First-principles data

## ScIn$_{2}$Al$_{2}$N$_{5}$ (R3m, no. 160), R3m order with 10% unlike pairs
DFT-PBEsol results
E$_{form}$: -0.85 eV per atom

## FeAu (R-3m, no. 166)
DFT-HSE06 results
remark: doubtful: it includes the strain energy of another functional's geometry
E$_{form}$: 0.09 eV per atom

## Ga$_{2}$Al$_{4}$AsBi$_{5}$ (P3m1, no. 156)
DFT-PBEsol results
volume: 30.3 Å³ per atom

## Mg2CdZnTe4 (I-42m), -2% biaxial strain in the (001) plane
DFT-r2SCAN results
directionally averaged hole effective mass (harmonic mean): 0.352 m0
energy relative to the unstrained structure: 4.053 meV atom⁻¹
mean biaxial stress (tension positive): -0.964 GPa

## ordered Zn$_{0.5}$Cd$_{0.5}$Te (P-4m2, no. 115), +1.5% uniaxial strain along [110]
DFT-r2SCAN results
lattice constant a: 4.483 Å
c-axis lattice parameter: 12.70 Å
D$_{calc}$: 5.634 g/cm3
mean NN distance: 2.728 Å
smallest first-neighbour distance of cadmium: 2.819 Å
longest Cd–neighbour distance in the first coordination sphere: 2.824 Å

## Ni$_{2}$BiSbAs$_{2}$ (P2$_{1}$, no. 4)
optPBE-vdW results
volume: 19.6 Å³ per atom

## PbZn$_{6}$S$_{7}$ (R3m, no. 160)
DFT-r2SCAN results
electron effective mass m*: 1.09 m0

## MgZnBiSbN$_{4}$ (Pc, no. 7), +1% biaxial strain in the (001) plane
DFT-HSE06 results
absorption edge at α = 10 μm⁻¹: 2.426 eV
reflectance at 589 nm: 27.82 %
RI at 589 nm: 3.232
optical constant k at λ = 589 nm: 0.001
RI at 193 nm: 2.169
optical constant k at λ = 193 nm: 1.536

## TiWMoSe$_{6}$ (P3m1, no. 156)
DFT-HSE06 results
remark: doubtful: it includes the strain energy of another functional's geometry
E$_{form}$: -0.82 eV per atom

## Mo3PtS7Te (Pm), +2.4% uniaxial strain along [100], other dimensions held
GFN1-xTB (tight binding) results
remark: doubtful: it relaxed to a cell whose proportions differ from the given one's by over 8%
energy relative to the unstrained structure: 3.666 meV atom⁻¹
uniaxial stress σ (positive in tension): 2.452 GPa

## La$_{2}$Y$_{3}$PdPt (P-1, no. 2), +1.5% biaxial strain in the (001) plane
DFT-HSE06 results
electronic DOS in a window of about ±0.4 eV centered on the Fermi energy: 0.937 states/eV per atom

## Nb3MoCu2Al6 (P3m1), +4.5% shear strain between [11-20] and [0001]
DFT-HSE06 results
electronic DOS in a window of about ±0.4 eV centered on the Fermi energy: 0.235 states/eV per atom